Task: estimate the HSE06 on r2SCAN geometries result for an In atom (bonded to 5 O at 2.11 to 2.27 Å) in In-Ga-Zn oxide (amorphous, 3:2:1 metal atomic ratio) (defect-free, quenched sample 7) (remark: such values missed their lab check, which had only other elements; a learned potential made the glass).
Answer: ¹¹⁵In NQCC (C_Q) 182 MHz

Q: What does LAK on r2SCAN geometries give for an In atom (neighbours O at 2.16, 2.23, 2.24, 2.27 and 2.29 Å; H at 1.86 Å; nearest metal Zn at 3.16 Å; 1.86 Å from the defect) at an O vacancy holding one H (charge +1; as H on metal; the missing O was bonded to 2 In and 2 Zn; nearest metals Zn at 2.2 Å, Zn at 2.3 Å, In at 2.3 Å, In at 2.6 Å and In at 3.0 Å) in amorphous In-Zn oxide (In:Zn = 2:1) (remark: such values missed their lab check, which had only other elements; a learned potential made the glass)?
A: The ¹¹⁵In NQCC (C_Q) is -169 MHz and the EFG asymmetry parameter η is 0.82.

Q: What does HSE06 on r2SCAN geometries give for an In atom (bonded to 5 O; 3.64 Å from the defect) at an O vacancy (charge 0; the missing O was bonded to 1 In and 3 Zn; nearest metals Zn at 1.7 Å, Zn at 1.7 Å, Zn at 1.7 Å, In at 2.5 Å and In at 3.4 Å) in amorphous In-Zn oxide (In:Zn = 1:5) (remark: such values missed their lab check, which had only other elements; a learned potential made the glass)?
A: The ¹¹⁵In NQCC (C_Q) is -309 MHz.

Task: estimate the r²SCAN result for an In atom (bonded to 6 O; 2.81 Å from the defect) at an O vacancy holding two H (charge +2; as one H on metal and a hydroxyl; the missing O was bonded to 4 In; nearest metals In at 2.0 Å, In at 2.3 Å, In at 2.4 Å, In at 2.9 Å and In at 4.0 Å) in amorphous In2O3 (remark: such values missed their lab check, which had only other elements; a learned potential made the glass).
Answer: ¹¹⁵In NQCC (C_Q) -114 MHz and EFG asymmetry parameter η 0.56

Task: estimate the HSE06 on r2SCAN geometries result for an In atom (bonded to 5 O at 2.09 to 2.17 Å) in a-InGaO (In:Ga = 2:1) (defect-free, quenched sample 5) (remark: such values missed their lab check, which had only other elements; a learned potential made the glass).
Answer: ¹¹⁵In NQCC (C_Q) -157 MHz

Task: estimate the r²SCAN result for an In atom (bonded to 5 O; to 6 O without the defect; 2.61 Å from the defect) at an O vacancy (charge +2; the missing O was bonded to 4 In; nearest metals In at 2.1 Å, In at 2.2 Å, In at 2.4 Å, In at 2.6 Å and In at 3.5 Å) in a-InGaO (In:Ga = 3:1) (remark: such values missed their lab check, which had only other elements; a learned potential made the glass; the structure isn't a minimum in HSE06).
Answer: ¹¹⁵In NQCC (C_Q) 357 MHz and EFG asymmetry parameter η 0.55

Task: estimate the HSE06 on r2SCAN geometries result for an In atom (bonded to 5 O at 2.08 to 2.24 Å) in amorphous In-Ga-Zn oxide (In:Ga:Zn = 10:1:1) (defect-free, quenched sample 5) (remark: such values missed their lab check, which had only other elements; a learned potential made the glass).
Answer: ¹¹⁵In NQCC (C_Q) 212 MHz

Task: estimate the r²SCAN result for an In atom (bonded to 5 O; 3.18 Å from the defect) at two interstitial H from a split H2 (charge 0; as one H on metal and a hydroxyl; the metals nearest to either H are In at 1.7 Å, Zn at 2.5 Å, Ga at 2.6 Å, In at 2.6 Å and Ga at 3.0 Å) in In-Ga-Zn oxide (amorphous, 2:1:1 metal atomic ratio) (remark: such values missed their lab check, which had only other elements; a learned potential made the glass; the structure isn't a minimum in HSE06).
Answer: ¹¹⁵In NQCC (C_Q) 291 MHz and EFG asymmetry parameter η 0.59

Q: What does LAK on r2SCAN geometries give for an In atom (bonded to 5 O; 3.80 Å from the defect) at interstitial H (charge -1; as H on metal; nearest metals In at 1.8 Å, Ga at 2.5 Å, Ga at 2.7 Å, Ga at 2.9 Å and Ga at 3.0 Å) in a-InGaO (In:Ga = 1:5) (remark: such values missed their lab check, which had only other elements; a learned potential made the glass; usually not the lowest form at this charge)?
A: The ¹¹⁵In NQCC (C_Q) is 298 MHz.

Task: estimate the r²SCAN result for an In atom (neighbours O at 2.04, 2.14, 2.28, 2.41 and 2.58 Å; H at 1.78 Å; nearest metal In at 3.14 Å; 1.78 Å from the defect) at an O vacancy with one H 3.6 Å away (charge -1; as H on metal; the missing O was bonded to 2 In and 1 Zn; the metals nearest to the vacant site are Zn at 1.4 Å, Ga at 1.5 Å, In at 2.4 Å, Zn at 2.9 Å and Zn at 3.5 Å) in a-InGaZnO4 (cooling rate 3 K/ps) (remark: such values missed their lab check, which had only other elements; a learned potential made the glass; metals trap two of the electrons, and in HSE06 such forms are almost never as stable as charge +1).
Answer: ¹¹⁵In NQCC (C_Q) -326 MHz and EFG asymmetry parameter η 0.81

Q: What does r²SCAN give for an In atom (bonded to 5 O and 1 H; to 6 O without the defect; 2.06 Å from the defect) at an O vacancy holding two H (charge 0; as two H on metals; the missing O was bonded to 4 In; nearest metals In at 2.2 Å, In at 2.3 Å, In at 2.4 Å, In at 2.8 Å and Zn at 3.0 Å) in In-Ga-Zn oxide (amorphous, 2:1:3 metal atomic ratio) (remark: such values missed their lab check, which had only other elements; a learned potential made the glass)?
A: The ¹¹⁵In NQCC (C_Q) is -238 MHz and the EFG asymmetry parameter η is 0.58.

Q: What does r²SCAN give for an In atom (bonded to 5 O and 1 H; to 6 O without the defect; 1.90 Å from the defect) at an O vacancy with one H 3.6 Å away (charge -1; as H on metal; the missing O was bonded to 3 In and 1 Ga; the metals nearest to the vacant site are Zn at 1.5 Å, Ga at 1.6 Å, In at 2.5 Å, Zn at 2.8 Å and Zn at 3.5 Å) in In-Ga-Zn oxide (amorphous, 3:1:2 metal atomic ratio) (remark: such values missed their lab check, which had only other elements; a learned potential made the glass; it may ionize in a larger cell; metals trap two of the electrons, and in HSE06 such forms are almost never as stable as charge +1)?
A: The ¹¹⁵In NQCC (C_Q) is 256 MHz and the EFG asymmetry parameter η is 0.74.

Q: What does LAK on r2SCAN geometries give for an In atom (with a share of the trapped electrons; neighbours O at 2.17, 2.23, 2.32 and 2.55 Å; nearest metal In at 2.86 Å; 4.03 Å from the defect) at an O vacancy holding one H (charge -1; as H on metal; the missing O was bonded to 3 Ga; nearest metals Ga at 1.9 Å, Ga at 2.1 Å, Ga at 2.4 Å, Ga at 2.7 Å and Ga at 3.4 Å) in amorphous In-Ga oxide (In:Ga = 1:2) (remark: such values missed their lab check, which had only other elements; a learned potential made the glass; it may ionize in a larger cell; metals trap two of the electrons, and in HSE06 such forms are almost never as stable as charge +1)?
A: The ¹¹⁵In NQCC (C_Q) is 167 MHz and the EFG asymmetry parameter η is 0.51.

Task: estimate the LAK on r2SCAN geometries result for an In atom (with a share of the trapped electrons; neighbours O at 2.12, 2.23, 2.25 and 2.28 Å; H at 2.03 Å; nearest metal Ga at 2.76 Å; 1.98 Å from the defect) at an O vacancy with one H 2.8 Å away (charge -1; as H on metal; the missing O was bonded to 3 In and 1 Ga; the metals nearest to the vacant site are Ga at 1.4 Å, In at 2.0 Å, In at 2.5 Å, In at 3.6 Å and Ga at 3.9 Å) in In-Ga-Zn oxide (amorphous, 3:1:1 metal atomic ratio) (remark: such values missed their lab check, which had only other elements; a learned potential made the glass; metals trap two of the electrons, and in HSE06 such forms are almost never as stable as charge +1).
Answer: ¹¹⁵In NQCC (C_Q) 219 MHz and EFG asymmetry parameter η 0.53

Task: estimate the r²SCAN result for an In atom (bonded to 5 O at 2.09 to 2.17 Å) in In-Ga-Zn oxide (amorphous, 2:3:1 metal atomic ratio) (defect-free, quenched sample 8) (remark: such values missed their lab check, which had only other elements; a learned potential made the glass).
Answer: ¹¹⁵In NQCC (C_Q) 123 MHz and EFG asymmetry parameter η 0.67

Q: What does r²SCAN give for an In atom (bonded to 6 O; 2.64 Å from the defect) at interstitial H (charge +1; as a hydroxyl; nearest metals Zn at 2.5 Å, In at 2.6 Å, In at 2.7 Å, Zn at 2.9 Å and In at 3.1 Å) in In-Ga-Zn oxide (amorphous, 2:1:2 metal atomic ratio) (remark: such values missed their lab check, which had only other elements; a learned potential made the glass)?
A: The ¹¹⁵In NQCC (C_Q) is 92 MHz and the EFG asymmetry parameter η is 0.76.

Task: estimate the r²SCAN result for an In atom (bonded to 5 O; 3.63 Å from the defect) at an O vacancy holding one H (charge +1; as H on metal; the missing O was bonded to 2 In and 2 Zn; nearest metals Zn at 2.0 Å, In at 2.1 Å, Zn at 2.1 Å, In at 2.5 Å and Zn at 2.9 Å) in a-InZnO (In:Zn = 1:2) (remark: such values missed their lab check, which had only other elements; a learned potential made the glass).
Answer: ¹¹⁵In NQCC (C_Q) -216 MHz and EFG asymmetry parameter η 0.78

Task: estimate the r²SCAN result for an In atom (bonded to 6 O at 2.13 to 2.28 Å) (the lower in coupling of 2 such) in a-InZnO (In:Zn = 5:1) (defect-free, quenched sample 5) (remark: such values missed their lab check, which had only other elements; a learned potential made the glass).
Answer: ¹¹⁵In NQCC (C_Q) 52 MHz and EFG asymmetry parameter η 0.62

Task: estimate the HSE06 on r2SCAN geometries result for an In atom (bonded to 5 O; 2.56 Å from the defect) at interstitial H (charge +1; as a hydroxyl; nearest metals Zn at 2.4 Å, Zn at 2.5 Å, In at 2.6 Å, In at 2.7 Å and In at 2.7 Å) in a-InZnO (In:Zn = 1:3) (remark: such values missed their lab check, which had only other elements; a learned potential made the glass; the sign means little, as η is near 1).
Answer: ¹¹⁵In NQCC (C_Q) 259 MHz

Q: What does HSE06 on r2SCAN geometries give for an In atom (bonded to 5 O at 2.06 to 2.20 Å) in a-InGaO (In:Ga = 1:1) (defect-free, quenched sample 8) (remark: such values missed their lab check, which had only other elements; a learned potential made the glass; the sign means little, as η is near 1)?
A: The ¹¹⁵In NQCC (C_Q) is -160 MHz.

Task: estimate the r²SCAN result for an In atom (bonded to 6 O; 3.72 Å from the defect) at an O vacancy holding two H (charge 0; as two H on metals; the missing O was bonded to 1 In, 1 Ga and 2 Zn; nearest metals In at 2.1 Å, Zn at 2.1 Å, Zn at 2.1 Å, Ga at 2.5 Å and Zn at 3.4 Å) in In-Ga-Zn oxide (amorphous, 1:1:2 metal atomic ratio) (remark: such values missed their lab check, which had only other elements; a learned potential made the glass).
Answer: ¹¹⁵In NQCC (C_Q) 153 MHz and EFG asymmetry parameter η 0.38

Task: estimate the LAK on r2SCAN geometries result for an In atom (bonded to 6 O; 2.91 Å from the defect) at interstitial H (charge +1; as a hydroxyl; nearest metals Zn at 2.4 Å, Zn at 2.4 Å, Zn at 2.4 Å, Zn at 2.6 Å and In at 2.7 Å) in In-Ga-Zn oxide (amorphous, 1:1:4 metal atomic ratio) (remark: such values missed their lab check, which had only other elements; a learned potential made the glass; includes a lasting rearrangement of the glass).
Answer: ¹¹⁵In NQCC (C_Q) 346 MHz

Task: estimate the LAK on r2SCAN geometries result for an In atom (bonded to 6 O; to 7 O without the defect; 3.96 Å from the defect) at an O vacancy with one H 2.7 Å away (charge -1; as H on metal; the missing O was bonded to 1 In and 3 Zn; the metals nearest to the vacant site are Zn at 1.6 Å, Zn at 1.8 Å, In at 2.0 Å, Zn at 2.2 Å and Zn at 3.1 Å) in In-Ga-Zn oxide (amorphous, 5:1:6 metal atomic ratio) (remark: such values missed their lab check, which had only other elements; a learned potential made the glass; it may ionize in a larger cell; metals trap two of the electrons, and in HSE06 such forms are almost never as stable as charge +1).
Answer: ¹¹⁵In NQCC (C_Q) 210 MHz

Task: estimate the LAK on r2SCAN geometries result for an In atom (bonded to 5 O; 3.28 Å from the defect) at an O vacancy (charge 0; the missing O was bonded to 2 In, 1 Ga and 1 Zn; nearest metals In at 1.7 Å, In at 1.9 Å, Zn at 2.6 Å, Ga at 3.2 Å and Ga at 3.3 Å) in In-Ga-Zn oxide (amorphous, 5:1:3 metal atomic ratio) (remark: such values missed their lab check, which had only other elements; a learned potential made the glass).
Answer: ¹¹⁵In NQCC (C_Q) 202 MHz